With PBEsol on HSE06 geometries, we obtain for an N dangling bond (backed by two Si) (charge 0; spin moment 1 μB; 3.4 Å into the amorphous Si3N4 from the interface at the N face (000-1) of Al0.25Ga0.75N; nearest its centre are N at 0.0 Å, Si at 1.7 Å and Si at 1.8 Å) in a stack of Si3N4 on polar Al0.25Ga0.75N surfaces (remark: atoms' shifts narrowly missed their lab check; one small model of the interface) a change in Si 2p binding energy on introducing the defect (initial-state model, 2-atom average at 3.3 Å from the defect centre) of -0.03 eV and a defect-induced initial-state N 1s CLS of a single atom at 3.3 Å from the centre of the defect of -0.02 eV.
With PBEsol on HSE06 geometries, we obtain for interstitial H (charge +1; 1.5 Å into the amorphous SiO2 from the interface; nearest its centre are H at 0.0 Å, O at 1.0 Å and O at 2.0 Å) in a stack of amorphous Al2O3 on amorphous SiO2 (remark: atoms' shifts narrowly missed their lab check; one small model of the interface; includes a wider rearrangement of the stack) a defect-induced initial-state Si 2p CLS of a single atom at 3.1 Å from the centre of the defect of 0.44 eV and a defect-induced initial-state Si 2p CLS of a single atom at 3.4 Å from the centre of the defect of 0.55 eV.
Calculations on interstitial H (charge +1; 8.1 Å into the Si0.75Ge0.25 from the interface; nearest its centre are H at 0.0 Å, Si at 1.6 Å and Ge at 1.7 Å) in a stack of SiO2 on Si0.75Ge0.25(001) strained to Si with PBEsol on HSE06 geometries (remark: atoms' shifts narrowly missed their lab check; one small model of the interface; the alloy is an ordered stand-in) yield a defect-induced initial-state Si 2p CLS of a single atom at 1.6 Å from the centre of the defect of 0.73 eV, a defect-induced initial-state Ge 2p CLS of a single atom at 1.7 Å from the centre of the defect of 0.89 eV, a defect-induced initial-state Si 2p CLS of a single atom at 2.9 Å from the centre of the defect of 0.30 eV, a defect-induced initial-state Ge 2p CLS of a single atom at 3.0 Å from the centre of the defect of 0.39 eV, a change in Si 2p binding energy on introducing the defect (initial-state model, 2-atom average at 3.1 Å from the defect centre) of 0.35 eV and a defect-induced initial-state Si 2p CLS of a single atom at 3.2 Å from the centre of the defect of 0.35 eV.
With PBEsol on HSE06 geometries, we obtain for a Ge vacancy (charge -2; 2.1 Å into the Si0.5Ge0.5 from the interface; nearest its centre are Si at 1.1 Å, Si at 2.1 Å and Ge at 2.1 Å) in a stack of pseudomorphic Si0.5Ge0.5 layer on the Si(001) substrate (remark: atoms' shifts narrowly missed their lab check; one small model of the interface) a defect-induced initial-state Si 2p CLS of a single atom at 1.1 Å from the centre of the defect of 0.40 eV, a defect-induced initial-state Si 2p CLS of a single atom at 2.1 Å from the centre of the defect of -0.41 eV, a change in Ge 2p binding energy on introducing the defect (initial-state model, 2-atom average at 2.1 Å from the defect centre) of -0.67 eV, a defect-induced initial-state Si 2p CLS of a single atom at 3.5 Å from the centre of the defect of -0.31 eV, a change in Ge 2p binding energy on introducing the defect (initial-state model, 2-atom average at 3.5 Å from the defect centre) of -0.65 eV and a defect-induced initial-state Ge 2p CLS of a single atom at 3.6 Å from the centre of the defect of -0.31 eV.
With PBEsol on HSE06 geometries, we obtain for an O vacancy (charge +2; 6.2 Å into the amorphous SiO2 from the interface; nearest its centre are O at 2.1 Å, O at 2.1 Å and O at 2.2 Å) in a stack of monoclinic HfO2(001)/amorphous SiO2 stack (remark: atoms' shifts narrowly missed their lab check; one small model of the interface; includes a wider rearrangement of the stack; not converged with the cell's size) a defect-induced initial-state Si 2p CLS of a single atom at 3.8 Å from the centre of the defect of 0.28 eV, an initial-state O 1s core-level shift (CLS) in binding energy due to the defect for a single atom at 3.8 Å from its centre (lower in value of 2 inequivalent sites there) of -0.19 eV, an initial-state O 1s BE shift due to the defect for the atom with the higher of 2 distinct values 3.8 Å from its center of 0.14 eV, a defect-induced initial-state O 1s CLS of a single atom at 3.9 Å from the centre of the defect of 0.48 eV and a defect-induced initial-state Si 2p CLS of a single atom at 3.9 Å from the centre of the defect of 1.59 eV.
With PBEsol on HSE06 geometries, we obtain for an N vacancy (charge -1; 4.0 Å into the amorphous Si3N4 from the interface at the N face (000-1) of GaN; nearest its centre are Si at 1.3 Å, Si at 2.1 Å and N at 2.3 Å) in a stack of Si3N4 on polar GaN surfaces (remark: atoms' shifts narrowly missed their lab check; one small model of the interface; a bond of the stack has broken) a defect-induced initial-state Si 2p CLS of a single atom at 1.3 Å from the centre of the defect of -0.06 eV, a defect-induced initial-state Si 2p CLS of a single atom at 2.1 Å from the centre of the defect of -0.50 eV, an initial-state N 1s core-level shift (CLS) in binding energy due to the defect for a single atom at 2.3 Å from its centre (lower in value of 2 inequivalent sites there) of -0.41 eV, an initial-state N 1s BE shift due to the defect for the atom with the higher of 2 distinct values 2.3 Å from its center of -0.20 eV, a defect-induced initial-state N 1s CLS of a single atom at 2.6 Å from the centre of the defect of -0.29 eV and a defect-induced initial-state N 1s CLS of a single atom at 2.7 Å from the centre of the defect of -0.27 eV.
With PBEsol on HSE06 geometries, we obtain for a C vacancy (charge +2; 6.9 Å into the 4H-SiC from the interface; nearest its centre are Si at 2.0 Å, Si at 2.0 Å and Si at 2.0 Å) in a stack of SiO2/4H-SiC(11-20) interface (remark: atoms' shifts narrowly missed their lab check; one small model of the interface) a change in Si 2p binding energy on introducing the defect (initial-state model, 3-atom average at 2.0 Å from the defect centre) of 1.36 eV, a defect-induced initial-state Si 2p CLS of a single atom at 2.1 Å from the centre of the defect of 1.42 eV, a change in C 1s binding energy on introducing the defect (initial-state model, 12-atom average at 3.1 Å from the defect centre) of 1.01 eV and a defect-induced initial-state Si 2p CLS of a single atom at 3.2 Å from the centre of the defect of 0.86 eV.
With PBEsol on HSE06 geometries, we obtain for a Si dangling bond (backed by two N and one O) with added Cl (charge 0; 4.2 Å into the amorphous Si4O5N2 from the interface; nearest its centre are Cl at 1.0 Å, Si at 1.0 Å and O at 2.1 Å) in a stack of Si4O5N2-covered Si(001) (remark: atoms' shifts narrowly missed their lab check; one small model of the interface) a defect-induced initial-state Si 2p CLS of a single atom at 1.0 Å from the centre of the defect of 0.89 eV, a defect-induced initial-state O 1s CLS of a single atom at 2.1 Å from the centre of the defect of 0.28 eV, a defect-induced initial-state N 1s CLS of a single atom at 2.1 Å from the centre of the defect of 0.09 eV, a defect-induced initial-state N 1s CLS of a single atom at 2.4 Å from the centre of the defect of 0.25 eV, a defect-induced initial-state Si 2p CLS of a single atom at 2.7 Å from the centre of the defect of 0.16 eV and a defect-induced initial-state N 1s CLS of a single atom at 2.8 Å from the centre of the defect of -0.02 eV.
With PBEsol on r2SCAN geometries, we obtain for an O vacancy (2.0 Å into the amorphous SiO2 from the electrode's outer plane; nearest its centre are Si at 1.3 Å, Si at 1.4 Å and Ti at 2.2 Å) in a stack of TiN(001)/a-SiO2/TiN(001) (+1.7 O/nm²) (remark: atoms' shifts narrowly missed their lab check; one small model of the interface) a defect-induced initial-state Si 2p CLS of a single atom at 1.3 Å from the centre of the defect of -0.19 eV, a defect-induced initial-state Si 2p CLS of a single atom at 1.4 Å from the centre of the defect of -0.23 eV, a defect-induced initial-state Ti 2p CLS of a single atom at 2.2 Å from the centre of the defect of -0.15 eV, a defect-induced initial-state O 1s CLS of a single atom at 2.3 Å from the centre of the defect of 0.01 eV, an initial-state O 1s core-level shift (CLS) in binding energy due to the defect for a single atom at 2.4 Å from its centre (lower in value of 2 inequivalent sites there) of -0.05 eV and an initial-state O 1s BE shift due to the defect for the atom with the higher of 2 distinct values 2.4 Å from its center of 0.12 eV.
With PBEsol on HSE06 geometries, we obtain for a Si dangling bond (backed by three N) with Al in place of the Si (charge +2; 1.4 Å into the amorphous Si3N4 from the interface; nearest its centre are Al at 0.0 Å, N at 1.8 Å and N at 1.9 Å) in a stack of SiO2/Si3N4 (remark: atoms' shifts narrowly missed their lab check; one small model of the interface; atoms move off their sites) a defect-induced initial-state Si 2p CLS of a single atom at 2.9 Å from the centre of the defect of 1.54 eV, a defect-induced initial-state O 1s CLS of a single atom at 3.2 Å from the centre of the defect of 1.11 eV, an initial-state Si 2p binding-energy shift caused by the defect (one atom 3.3 Å from the defect's centre, the 4th highest in value of 4 sorts there) of 0.66 eV, an initial-state defect-induced Si 2p BE shift (mean of 2 atoms, 3.3 Å from the defect's centre, 3rd highest of 4 sorts there) of 1.40 eV, a change in Si 2p binding energy on introducing the defect (initial-state model, single-atom value, 2nd highest among 4 kinds of site 3.3 Å from the defect centre) of 1.47 eV and an initial-state contribution to the defect-induced Si 2p binding-energy shift ΔE_B of an individual atom 3.3 Å from the defect center (algebraically largest of 4 distinct shifts at that distance) of 1.53 eV.
With PBEsol on HSE06 geometries, we obtain for a Si dangling bond (backed by one Ge, one O and one Si) with added OH (charge 0; 0.2 Å into the amorphous SiO2 from the Si0.5Ge0.5/SiO2 interface at the channel's upper face; nearest its centre are O at 0.5 Å, H at 1.0 Å and Si at 1.3 Å) in a stack of HfO2/SiO2 on Si0.5Ge0.5(001) pseudomorphically strained to Si (remark: atoms' shifts narrowly missed their lab check; one small model of the interface; the alloy is an ordered stand-in) a defect-induced initial-state Si 2p CLS of a single atom at 4.8 Å from the centre of the defect of -0.03 eV.
With PBEsol on HSE06 geometries, we obtain for a Si dangling bond (backed by two Si and one O) with added OH (charge 0; 0.7 Å into the amorphous SiO2 from the Si/SiO2 interface at the channel's lower face; nearest its centre are O at 0.5 Å, H at 1.0 Å and Si at 1.3 Å) in a stack of La-doped HfO2/SiO2 on Si(001) (remark: atoms' shifts narrowly missed their lab check; one small model of the interface) a defect-induced initial-state Si 2p CLS of a single atom at 1.3 Å from the centre of the defect of 0.30 eV, a defect-induced initial-state O 1s CLS of a single atom at 2.3 Å from the centre of the defect of -0.02 eV, a defect-induced initial-state Si 2p CLS of a single atom at 3.0 Å from the centre of the defect of -0.06 eV, a defect-induced initial-state Si 2p CLS of a single atom at 3.2 Å from the centre of the defect of -0.06 eV, a defect-induced initial-state O 1s CLS of a single atom at 3.4 Å from the centre of the defect of 0.13 eV and a defect-induced initial-state O 1s CLS of a single atom at 3.6 Å from the centre of the defect of -0.04 eV.
With PBEsol on HSE06 geometries, we obtain for interstitial H (charge -1; 4.6 Å into the amorphous Si3N4 from the interface; nearest its centre are H at 0.0 Å, Si at 1.4 Å and N at 2.2 Å) in a stack of Si3N4 on Si(001) (remark: atoms' shifts narrowly missed their lab check; one small model of the interface) a defect-induced initial-state Si 2p CLS of a single atom at 2.6 Å from the centre of the defect of -0.26 eV, a defect-induced initial-state Si 2p CLS of a single atom at 2.7 Å from the centre of the defect of -0.21 eV, a defect-induced initial-state Si 2p CLS of a single atom at 2.8 Å from the centre of the defect of -0.24 eV, a defect-induced initial-state Si 2p CLS of a single atom at 2.9 Å from the centre of the defect of -0.15 eV, a defect-induced initial-state Si 2p CLS of a single atom at 3.0 Å from the centre of the defect of -0.17 eV and a defect-induced initial-state N 1s CLS of a single atom at 3.1 Å from the centre of the defect of -0.22 eV.
Calculations on a Si dangling bond (backed by two Si and one O) (charge -1; 0.6 Å into the Si from the interface; nearest its centre are Si at 0.0 Å, O at 1.8 Å and Si at 2.3 Å) in a stack of Al2O3 on Si(001) with PBEsol on HSE06 geometries (remark: atoms' shifts narrowly missed their lab check; one small model of the interface) yield a change in Si 2p binding energy on introducing the defect (initial-state model, 2-atom average at 3.9 Å from the defect centre) of -0.10 eV and a defect-induced initial-state O 1s CLS of a single atom at 3.9 Å from the centre of the defect of -0.28 eV.
Calculations on interstitial H (charge 0; spin moment 1 μB; 0.1 Å into the Si from the interface; nearest its centre are H at 0.0 Å, Si at 1.5 Å and Si at 2.3 Å) in a stack of structural model 2 of SiO2 on (001)-oriented Si with PBEsol on HSE06 geometries (remark: atoms' shifts narrowly missed their lab check; one small model of the interface) yield an initial-state Si 2p BE shift due to the defect for the atom with the higher of 2 distinct values 3.8 Å from its center of 0.12 eV, a defect-induced initial-state O 1s CLS of a single atom at 3.8 Å from the centre of the defect of -0.04 eV and a defect-induced initial-state Si 2p CLS of a single atom at 3.9 Å from the centre of the defect of -0.08 eV.